We ran r²SCAN on tetragonal GaAlNi10As2 (space group No. 139) and found that its formation enthalpy is -0.33 eV per atom.